HISS+SOC predicts that a (0001) film of calcium metal (roughly 13 Å in thickness, outermost Ca sites occupied by Cd) has a calculated band gap of 0.0 eV.